Simulation summary

gaseous InHMeCl, name: chlorohydrido(methyl)indium / ωB97X-D3(BJ) / zero-point energy: 1.170 eV / lowest harmonic wavenumber: 29 cm-1 / highest harmonic wavenumber: 3177 cm-1